DFT results

formula	space group	case	theory	remark	⁷⁵As principal hyperfine coupling constant of smallest magnitude [MHz]	⁷⁵As hyperfine principal component A_2 (ordered by magnitude) [MHz]	⁷⁵As principal hyperfine coupling constant of largest magnitude [MHz]
zinc-blende GaAs	F-43m	interstitial H, charge 0, spin 1/2, about C3v symmetry, nucleus: As with 4 Ga at 2.43 to 2.46 Å, 3.63 Å from the atom with the most spin, mean of 3 alike	DFT-HSE06	this charge is never the stable one; the isotropic part lacks core polarization; in a test radical the isotropic part was over 25% off the all-electron value	53.4	55.9	58.1